DFT results

| Crystal | System | Method | Adsorbate-induced VL shift vs. the surface before adsorption [eV] |
|---|---|---|---|
| hydroxylated (0001) surface of α-Al2O3 with a bridging OH density of 15.3 nm⁻² | intact adsorbed benzaldehyde, coverage 0.73 per nm² | r2SCAN on r2SCAN+rVV10 geometries | 0.05 |